Simulation summary

With transition-state theory on r2SCAN+rVV10, we obtain for MoO2Cl2 adsorbed on OH-functionalized 4H-SiC(0001) with one group on each top-layer Si atom (A = 0.98 nm², P = 10 Pa) (remark: not checked against measurements; on the hexagonally stacked one of this polytype's two terraces) a log₁₀ of the equilibrium fractional surface coverage of the undissociated molecule at 250 °C, reactions excluded of -8.9.
Calculations on atomic F adsorbed on Mo(110) precovered with 11.6 C per nm² (1.12 nm² cell) with rev-vdW-DF2 (remark: the surface itself rearranges; the layer rearranges into a lower form than its reference; the search may have missed a lower arrangement of the layer; may include a further rebuilding of the surface) yield a net Bader charge of the adsorbate of -0.61 e, an adsorption-induced work function shift Δφ of 0.47 eV and a largest harmonic frequency of the adsorbed species of 577 cm-1.
With RPBE, we obtain for Pd (Fm3̄m, #225) (tensile axis ∥ [110], all other σ_ij = 0) (remark: the same calculation in r2SCAN missed its lab check) an ideal strength in tension (first peak of the true stress vs. strain curve) of 3.50 GPa.
Calculations on C on O's site next to a vacancy of O in monoclinic HfO2 (P21/c) (charge +4, at a 4-fold site of O and a 3-fold site of O, C1 symmetry, local vibrational mode: the only one) with r2SCAN (remark: its lab check passed, but had no case like this) yield a Δω_harm (¹²C→¹³C at defect C) of -27.4 cm-1.
With B2GP-PLYP-D3(BJ)//ωB97X-D3(BJ), we obtain for the gas-phase dissociative electron attachment e⁻ + Sn(acac)2 → Sn(acac) + acac⁻ (acac: acetylacetonato) (remark: not checked against measurements) a 0 K thermochemical limit for the reaction of 0.93 eV.
With HSE06 (partly with r2SCAN force constants) + T-matrix and Boltzmann transport, we obtain for vanadium replacing Al in AlN (neutral charge state, spin moment 2 μ_B, defect density 1×10²⁰ cm⁻³) (remark: the same calculation in r2SCAN missed its lab check; leaves out scattering by the defect's spin or reorientation) a mean defect-induced phonon scattering rate at 2 THz of 0.34 ns⁻¹, a mean defect-induced phonon scattering rate at 3 THz of 2.7 ns⁻¹, a mean defect-induced phonon scattering rate at 4 THz of 23 ns⁻¹, a mean defect-induced phonon scattering rate at 6 THz of 140 ns⁻¹, a mean defect-induced phonon scattering rate at 8 THz of 64 ns⁻¹ and a mean defect-induced phonon scattering rate at 12 THz of 44 ns⁻¹.
With r2SCAN, we obtain for polar orthorhombic (Pca21) HfO2 with La on 6.25% of the cation sites and Nb on 6.25% of the cation sites (stress-free, one quasi-random Hf28La2Nb2O64 cell, single domain, axis 1 the long one and 3 along the polarization as counted from fluorite) (remark: not checked against measurements) a piezoelectric stress constant e33 of -1.51 C m⁻², a piezoelectric stress constant e31 of -2.32 C m⁻², a piezoelectric stress constant e32 of -1.57 C m⁻², a piezoelectric stress constant e15 of -0.36 C m⁻² and a piezoelectric stress constant e24 of 0.67 C m⁻².
Calculations on an isolated neutral Ca–Ca atom pair (lowest state found, impact parameter b = 0, vs. E_cm) with scalar-relativistic Hartree-Fock (remark: not checked against measurements) yield a r_min at 1000 eV of 0.4795 Å and a r_min at 3000 eV of 0.3127 Å.
Calculations on an O atom (bonded to 4 In; 3.76 Å from the defect) at interstitial H (charge -1; as a hydroxyl; nearest metals In at 2.6 Å, Zn at 2.6 Å, In at 2.7 Å, In at 2.8 Å and Zn at 2.9 Å) in amorphous In-Ga-Zn oxide (In:Ga:Zn = 10:1:1) with HSE06 on r2SCAN geometries (remark: such values missed their lab check; a learned potential made the glass; it may ionize in a larger cell; metals trap two of the electrons, and in HSE06 such forms are almost never as stable as charge +1) yield a NQCC C_Q for ¹⁷O of 1.86 MHz.
With RPBE//r2SCAN+rVV10, we obtain for the ligand transfer F* + BCl3 → Cl* + BFCl2, which hands Cl to a top In atom (originally bonded to 6 F) on InF3(01-12) (1.17 nm² cell) (remark: not checked against measurements) an E_ads before reaction (negative = bound) of -0.26 eV, a reaction energy ΔE = E(separated products) − E(separated reactants) of -0.75 eV, a ΔE from separated reactants to adsorbed products, prior to desorption of -0.53 eV and a desorption energy of the product molecule of -0.23 eV.
With one-shot HSE06 on r2SCAN+rVV10 orbitals and geometries, we obtain for a free-standing rutile (P42/mnm) TiO₂(001) slab with 7 cation layers (pristine surface) (remark: not checked against measurements; one-shot gaps come out too wide in this compound; the k-mesh can miss a band edge) an E_ea relative to the bulk conduction-band edge (mean of both sides) of 2.59 eV.
With scalar-relativistic Hartree-Fock, we obtain for an isolated system of one neutral phosphorus atom and one neutral argon atom (lowest state found, impact parameter b = 0, vs. E_cm) (remark: not checked against measurements) a r_min at 1 eV of 2.587 Å, a r_min at 3 eV of 2.155 Å, a r_min at 10 eV of 1.562 Å, a r_min at 30 eV of 1.257 Å, a r_min at 100 eV of 0.963 Å and a r_min at 300 eV of 0.672 Å.